non-crystalline InGaZnO4 formed by cooling at 3 kelvin per picosecond, Ga atom (bonded to 4 O at 1.84 to 1.87 Å), defect-free, quenched sample 3 by HSE06 on r²SCAN geometries (remark: such values missed their lab check; a learned potential made the glass; the sign means little, as η is near 1) => quadrupole coupling C_Q of ⁷¹Ga -15.0 MHz